First-principles data

GGA-PBE gives hexagonal germanium dioxide [P6<sub>2</sub>22, #180] (keeping the TiO<sub>2</sub> lattice) an average nearest-neighbor distance of 1.822 Å and an average distance from the Ge site to its 4 nearest neighbors of 1.822 Å.
PBE+D3(BJ) predicts that monoclinic W<sub>2</sub>Re<sub>2</sub>Se<sub>7</sub>Te [Pm, #6] (+3% [100] uniaxial strain, lateral dimensions fixed) has an average nearest-neighbor distance of 2.541 Å, a d<sub>min</sub>(Se–first shell) of 2.480 Å and a distance from Se to its farthest first-shell neighbor of 2.620 Å.